Task: estimate the r2SCAN+rVV10 result for ordered AlAs₀.₈₇₅P₀.₁₂₅ (space group F4̄3m).
Answer: r2SCAN-BTE κ_l ∥ a at 300 K 64.57 W/mK, κ_L along b at 300 K (r2SCAN, phonon BTE) 64.57 W/mK, lattice contribution to the c-axis thermal conductivity at 300 K from Boltzmann transport theory at the r2SCAN level 64.57 W/mK, cutoff MFP giving half of the total lattice thermal conductivity at 300 K by the BTE with the r2SCAN meta-GGA 495.5 nm, isotropic average of the lattice thermal conductivity tensor at 300 K without isotopic disorder (phonon Boltzmann equation, r2SCAN meta-GGA) 64.57 W/mK and four-phonon scattering fraction for heat-carrying modes at 300 K from the Boltzmann transport equation with r2SCAN 11.1 %

Q: What does DFT (r2SCAN) give for Rh2O3(II)-type In₂O₃?
A: The r2SCAN-BTE κ_l ∥ a at 300 K is 11.72 W/mK, the κ_L along b at 300 K (r2SCAN, phonon BTE) is 11.98 W/mK, the lattice contribution to the c-axis thermal conductivity at 300 K from Boltzmann transport theory at the r2SCAN level is 11.79 W/mK, the cutoff MFP giving half of the total lattice thermal conductivity at 300 K by the BTE with the r2SCAN meta-GGA is 87.7 nm, the isotropic average of the lattice thermal conductivity tensor at 300 K without isotopic disorder (phonon Boltzmann equation, r2SCAN meta-GGA) is 11.85 W/mK and the four-phonon scattering fraction for heat-carrying modes at 300 K from the Boltzmann transport equation with r2SCAN is 4.0 %.
Experimentally, In2O3 (cubic, Ia-3) has a thermal conductivity of 13.09 W/(m K) (single crystal, 298 K).

Q: What does r2SCAN+rVV10 give for BaPo (space group Fm-3m)?
A: The r2SCAN-BTE κ_l ∥ a at 300 K is 6.48 W/mK, the κ_L along b at 300 K (r2SCAN, phonon BTE) is 6.48 W/mK, the lattice contribution to the c-axis thermal conductivity at 300 K from Boltzmann transport theory at the r2SCAN level is 6.48 W/mK, the cutoff MFP giving half of the total lattice thermal conductivity at 300 K by the BTE with the r2SCAN meta-GGA is 32.9 nm, the isotropic average of the lattice thermal conductivity tensor at 300 K without isotopic disorder (phonon Boltzmann equation, r2SCAN meta-GGA) is 6.49 W/mK and the four-phonon scattering fraction for heat-carrying modes at 300 K from the Boltzmann transport equation with r2SCAN is 16.6 %.

Q: What does DFT (r2SCAN) give for Ga₄SnO₈ (space group C2/m)?
A: The r2SCAN-BTE κ_l ∥ a at 300 K is 8.95 W/mK, the κ_L along b at 300 K (r2SCAN, phonon BTE) is 20.33 W/mK, the lattice contribution to the c-axis thermal conductivity at 300 K from Boltzmann transport theory at the r2SCAN level is 12.04 W/mK, the cutoff MFP giving half of the total lattice thermal conductivity at 300 K by the BTE with the r2SCAN meta-GGA is 56.4 nm, the isotropic average of the lattice thermal conductivity tensor at 300 K without isotopic disorder (phonon Boltzmann equation, r2SCAN meta-GGA) is 13.99 W/mK and the four-phonon scattering fraction for heat-carrying modes at 300 K from the Boltzmann transport equation with r2SCAN is 5.1 %.

Task: estimate the r2SCAN+rVV10 result for ordered Mg₀.₇₅Zn₀.₂₅O (space group Pm3̄m).
Answer: r2SCAN-BTE κ_l ∥ a at 300 K 25.02 W/mK, κ_L along b at 300 K (r2SCAN, phonon BTE) 25.02 W/mK, lattice contribution to the c-axis thermal conductivity at 300 K from Boltzmann transport theory at the r2SCAN level 25.02 W/mK, cutoff MFP giving half of the total lattice thermal conductivity at 300 K by the BTE with the r2SCAN meta-GGA 152.5 nm, isotropic average of the lattice thermal conductivity tensor at 300 K without isotopic disorder (phonon Boltzmann equation, r2SCAN meta-GGA) 26.06 W/mK and four-phonon scattering fraction for heat-carrying modes at 300 K from the Boltzmann transport equation with r2SCAN 8.7 %

Task: estimate the r2SCAN+rVV10 result for ordered ZnSe₀.₈S₀.₂ (space group R3m).
Answer: r2SCAN-BTE κ_l ∥ a at 300 K 15.94 W/mK, κ_L along b at 300 K (r2SCAN, phonon BTE) 15.94 W/mK, lattice contribution to the c-axis thermal conductivity at 300 K from Boltzmann transport theory at the r2SCAN level 13.68 W/mK, cutoff MFP giving half of the total lattice thermal conductivity at 300 K by the BTE with the r2SCAN meta-GGA 245.2 nm, isotropic average of the lattice thermal conductivity tensor at 300 K without isotopic disorder (phonon Boltzmann equation, r2SCAN meta-GGA) 15.82 W/mK and four-phonon scattering fraction for heat-carrying modes at 300 K from the Boltzmann transport equation with r2SCAN 14.0 %

Q: What does DFT (r2SCAN) give for Ag₂InGaTe₂Se₂ (space group C2)?
A: The r2SCAN-BTE κ_l ∥ a at 300 K is 0.83 W/mK, the κ_L along b at 300 K (r2SCAN, phonon BTE) is 0.62 W/mK, the lattice contribution to the c-axis thermal conductivity at 300 K from Boltzmann transport theory at the r2SCAN level is 0.73 W/mK, the cutoff MFP giving half of the total lattice thermal conductivity at 300 K by the BTE with the r2SCAN meta-GGA is 20.1 nm, the isotropic average of the lattice thermal conductivity tensor at 300 K without isotopic disorder (phonon Boltzmann equation, r2SCAN meta-GGA) is 0.73 W/mK and the four-phonon scattering fraction for heat-carrying modes at 300 K from the Boltzmann transport equation with r2SCAN is 28.6 %.

Q: What does r2SCAN+rVV10 give for Cd₂SiS₄ (space group I4̄2m)?
A: The r2SCAN-BTE κ_l ∥ a at 300 K is 3.29 W/mK, the κ_L along b at 300 K (r2SCAN, phonon BTE) is 3.29 W/mK, the lattice contribution to the c-axis thermal conductivity at 300 K from Boltzmann transport theory at the r2SCAN level is 4.80 W/mK, the cutoff MFP giving half of the total lattice thermal conductivity at 300 K by the BTE with the r2SCAN meta-GGA is 108.1 nm, the isotropic average of the lattice thermal conductivity tensor at 300 K without isotopic disorder (phonon Boltzmann equation, r2SCAN meta-GGA) is 3.84 W/mK and the four-phonon scattering fraction for heat-carrying modes at 300 K from the Boltzmann transport equation with r2SCAN is 19.3 %.